First-principles data

According to r2SCAN+rVV10, the reaction O-BEt2* + O3 → O-BEt(OOOEt)* (oxidant's insertion; following O-H* + BEt3 → O-BEt2* + C2H6; the grafted B is bonded to one O of the surface) on hydroxylated α-cristobalite SiO₂(101) with 4.9 single silanols per nm² (1.63 nm² cell) (remark: not checked against measurements; a state may be no true minimum; an electron probably moves on adsorption; the surface has already gained unpaired spins) has a binding energy before reaction (negative if bound) of -1.01 eV.
According to HSE06-D3(BJ)//r2SCAN+rVV10 with a CCSD(T) cluster correction, the reaction Si-H* + Ge2H6 → Si-GeH3* + GeH4 (ligand exchange on a hydrogen-ended surface; GeH3 = germyl) on Si(100)-(2×1) with a monolayer of hydrogen (one H on every dimerized Si) (1.18 nm² cell) (remark: not checked against measurements) has an initial-state adsorption energy ΔE_ads (negative if energetically favourable) of -0.49 eV, a reaction energy with reactants and products at infinite separation of 1.21 eV, an E(adsorbed products before desorption) − E(separated reactants) of 0.99 eV and an energy required to desorb the gaseous product of 0.22 eV.
According to rev-vdW-DF2//r2SCAN+rVV10, the reaction GeH3SiH3(g) + H* → SiH3* + GeH4(g) (exchange with a surface group; the two bonds swap partners) at a surface Ge atom on Ge(111)-H surface (1.25 nm² cell) (remark: not checked against measurements) has a binding energy before reaction (negative if bound) of -0.21 eV, an energy of the separated products relative to the separated reactants of -0.28 eV, an energy of reaction from isolated reactants to adsorbed products, before any product desorbs of -0.44 eV and a ΔE_des of the gaseous product of 0.16 eV.
At the HSE06-D3(BJ)//r2SCAN+rVV10 with a CCSD(T) cluster correction level, the reaction N-H* + SiH2(NMe2)2 → N-SiH2(NMe2)* + HNMe2 (first ligand exchange) on β-Si3N4(0001) with 6.0 NH2 and 6.0 NH per nm² (1.50 nm² cell) (remark: not checked against measurements) shows an initial-state adsorption energy ΔE_ads (negative if energetically favourable) of -0.58 eV, a reaction energy with reactants and products at infinite separation of -0.47 eV, an E(adsorbed products before desorption) − E(separated reactants) of -0.71 eV and an energy required to desorb the gaseous product of 0.24 eV.